Simulation summary

Compound, Space group, System, Method, Remark, Result
Sr3IrN3, P63/m, "neutral interstitial oxygen (O_i), 28 atoms per supercell", AM05, -, DOS near E_F (about ±0.4 eV) 0.589 states/eV per atom
Ag6Cu5Al, Amm2, "neutral interstitial oxygen (O_i), 36 atoms per supercell", r2SCAN+rVV10, -, DOS near E_F (about ±0.4 eV) 0.271 states/eV per atom
Fe5Pt3, Cmmm, "gallium on the platinum site (GaPt) (next to 8 Fe and 4 Pt), 1 out of 12", r²SCAN, -, DOS near E_F (about ±0.4 eV) 0.613 states/eV per atom; electron spin polarization in an energy window around E_F -55.12 %; net spin magnetic moment per cell 64.2 Bohr magnetons; maximum atom-resolved spin moment 3.192 Bohr magnetons
Co3GaN, R-3m, "phosphorus on the nitrogen site (PN), 1 out of 7", r²SCAN, -, DOS near E_F (about ±0.4 eV) 0.536 states/eV per atom; electron spin polarization in an energy window around E_F -36.70 %; net spin magnetic moment per cell 20.27 Bohr magnetons; maximum atom-resolved spin moment 1.249 Bohr magnetons
Ni6AuCu2Sn3, I4/mmm, -, r2SCAN+rVV10, -, DOS near E_F (about ±0.4 eV) 0.533 states/eV per atom
TaCoNiSi3, R3m, "aluminum on the silicon site (AlSi) (next to 3 Co and 1 Ni), 1 out of 12", LDA, -, DOS near E_F (about ±0.4 eV) 0.234 states/eV per atom
GeSiCSn, Pm, "neutral Sn vacancy (site 1 of 2), 32-atom cell", HSE, -, DOS near E_F (about ±0.4 eV) 0.061 states/eV per atom
Sr2In3, Fdd2, "neutral vacancy on the strontium sublattice (VSr), 30 atoms per supercell", r²SCAN, -, DOS near E_F (about ±0.4 eV) 0.566 states/eV per atom
Hf3Zr7Ga3Sb3, P-62m, "neutral Zr-on-Hf antisite, 32-atom cell", HSEsol, -, DOS near E_F (about ±0.4 eV) 0.433 states/eV per atom
Y9ZnGa2, Cmmm, -, AM05, -, DOS near E_F (about ±0.4 eV) 1.238 states/eV per atom
Y2RuNi3P4, P-4m2, "neutral phosphorus self-interstitial (P_i), 30 atoms per supercell", r²SCAN, -, DOS near E_F (about ±0.4 eV) 0.407 states/eV per atom
LaTi2Zn9, C2/m, "neutral vacancy on the zinc sublattice (VZn) (6-fold site), 36 atoms per supercell", WC, -, DOS near E_F (about ±0.4 eV) 0.567 states/eV per atom; electron spin polarization in an energy window around E_F -5.73 %; net spin magnetic moment per cell 8.069 Bohr magnetons; maximum atom-resolved spin moment 1.164 Bohr magnetons
Ag2V3S6Te, P-62m, "zinc on the silver site (Zn_Ag), 1 out of 6", LDA, -, DOS near E_F (about ±0.4 eV) 0.363 states/eV per atom
CaAg5F8, I-4, "gold on the silver site (AuAg) (4-fold site), 1 out of 10", GGA-PBEsol, -, DOS near E_F (about ±0.4 eV) 0.233 states/eV per atom
D019 MoIr3, -, "indium on the iridium site (InIr), 1 out of 18", r²SCAN, -, DOS near E_F (about ±0.4 eV) 0.659 states/eV per atom
ScCoSn4, Fmmm, "neutral Sc-on-Sn antisite (site 2 of 2), 24-atom cell", r²SCAN, -, DOS near E_F (about ±0.4 eV) 0.499 states/eV per atom
NbCoP, P31m, "neutral vacancy on the phosphorus sublattice (VP) (9-fold site), 27 atoms per supercell", HSE, -, DOS near E_F (about ±0.4 eV) 0.360 states/eV per atom
ReB2-type WB2, P63/mmc, "S substituting for B, 1 in 16", GGA-PBEsol, -, DOS near E_F (about ±0.4 eV) 0.238 states/eV per atom
MgNi2AsO6, R3, -, OFR2, -, DOS near E_F (about ±0.4 eV) 0.228 states/eV per atom; electron spin polarization in an energy window around E_F 99.09 %; maximum atom-resolved spin moment 1.351 Bohr magnetons
NbTi2Mo2S10, Cm, "neutral vacancy on the titanium sublattice (VTi) (site 2 of 2), 30 atoms per supercell", r2SCAN+rVV10, "doubtful: the cell, or its vacuum, may be too small for this result", DOS near E_F (about ±0.4 eV) 0.387 states/eV per atom
Hf3PTe3, P21/m, -, r²SCAN, -, DOS near E_F (about ±0.4 eV) 0.345 states/eV per atom
TiNi4Au, F-43m, "neutral H interstitial, 24-atom cell", GGA-PBEsol, -, DOS near E_F (about ±0.4 eV) 0.722 states/eV per atom
Ta2Co, I4/mcm, -, LDA, -, DOS near E_F (about ±0.4 eV) 0.935 states/eV per atom
ordered Ta0.625Nb0.375C, R-3m, "oxygen on the carbon site (OC) (site 1 of 4), doped with 4.17% oxygen", GGA-PBEsol, -, DOS near E_F (about ±0.4 eV) 0.326 states/eV per atom